First-principles data

Crystal	Space group	System	Method	Remark	Result
Ti(OiPr)4 adsorbed on bare Co(0001)	-	coverage 0.68 per nm², intact	r2SCAN+rVV10	-	shortest bond from adsorbate O to surface Co 2.09 Å; largest change in Ti-O bond length on adsorption 0.053 Å; largest change in C-O bond length on adsorption 0.027 Å; largest change in C-H bond length on adsorption 0.013 Å
N on O's site in amorphous InGaZnO4	-	charge +1, as N bonded to an O, with O bonded to Ga at 1.89 Å, Ga at 1.96 Å, and N bonded to Zn at 1.98 Å, In at 2.21 Å, In at 2.33 Å	r2SCAN	a learned potential made the glass	O-N bond length 1.522 Å; highest harmonic wavenumber of the defect's atoms, with the host held 777 cm-1; Bader charge of that O -0.94 e; Bader charge of that N -0.84 e
the second intermediate in the aqueous cleavage of the Ge-O bond of Ge(OH)3-OGe(OH)3 (a cluster model of GeO2) by HF with H3O⁺	-	3 further explicit waters, etchant at 1 mol/L, its parts already together, associative path; at this point: adduct	ωB97M-V/SMD//B3LYP-D4	-	Ge-O Wiberg bond order (bond to the leaving group) 0.39; intrinsic atomic orbital charge on the central Ge 1.80 e; intrinsic atomic orbital charge on the leaving O -0.80 e; Ge-F Wiberg bond order (new bond) 0.54
isolated slab with 8 metal-atom layers built from bulk ferroelectric Pca21 ZrO2 in the (101) orientation	-	bulk P ∥ c, 1 HCl/face taken up in a 37 Å² cell, P+ and P− faces as cut	PBEsol on r2SCAN+rVV10 geometries	not checked against measurements; the film left that phase as it relaxed, and what it became depends on the search; sensitive to the arrangement of H	vacuum level at the polarization's positive face minus that at its negative face 0.81 eV
Ru(0001) (clean surface)	-	(cyclopentadienyl)tris(dimethylamido)hafnium adsorbed on a full inhibitor layer of trichloro(propyl)silane (bound by Si(nPr)Cl3 → SiC3H7Cl* + 2 Cl*; 1.3 per nm²), less one molecule per cell,, lateral cell area 1.57 nm², under 10 Pa of gas	transition-state theory on optB88-vdW//r2SCAN+rVV10	not checked against measurements; the inhibitors move aside, over an unknown barrier; with estimated vibrations	log10 of the equilibrium fractional coverage by the intact molecule, ignoring reactions (250 °C) 0.0
amorphous Al2O3 with 7.2×10¹⁴ OH/cm²	-	reaction O-H* + MoOF4 → O-MoOF3* + HF at a full inhibitor layer of bis(dimethylamino)dimethylsilane (bound by SiMe2(NMe2)2 + H* → SiC4H12N* + C2H7N; 1.8 per nm²), lateral cell area 1.11 nm², under 10 Pa of gas	transition-state theory on optB88-vdW//r2SCAN+rVV10	not checked against measurements; a higher saddle may lie on the way; one patch of a glass that a learned potential made; the slab has a lower form; with estimated vibrations	Arrhenius activation energy of the reaction from the adsorbed state (400 °C) 0.41 eV; log10 of the rate constant of the reaction from the adsorbed state in s⁻¹ (400 °C) 10.2; log10 of the reverse rate constant in s⁻¹ (400 °C) 10.4; log10 of the reaction probability per collision (400 °C) 0.0
reaction 3 Ir(acac)3(g) + 10 SiH3Cl(g) → Ir3Si5(s) + 9/2 CH3CHCH2(g) + 5 SiCl2(g) + 9 CH2CO(g) + 9/2 C2H4(g) + 9/2 CO2(g) + 15 H2(g)	-	acac: acetylacetonate	RPBE//rev-vdW-DF2	this method missed its lab check, putting depositions too far uphill	electronic reaction energy 10.16 eV; reaction free energy with each gas at 1 bar (200 °C) -13.52 eV; reaction free energy with each gas at 1 bar (300 °C) -17.92 eV; reaction free energy with each gas at 1 bar (400 °C) -22.30 eV
LuTe3	No. 63	after r2SCAN structural relaxation, unit cell with a < c < b	r2SCAN+SOC + Boltzmann transport with a constant mean free path	the same calculation in r2SCAN missed its lab check; without dispersion, so weakly bound layers or chains may lie too far apart; so anisotropic that a polycrystal's value can lie far from the mean; numerically unsure, as it hardly conducts in one direction	apparent carrier density from the size of the mean Hall coefficient at 295 K 1.22 ×10²² cm⁻³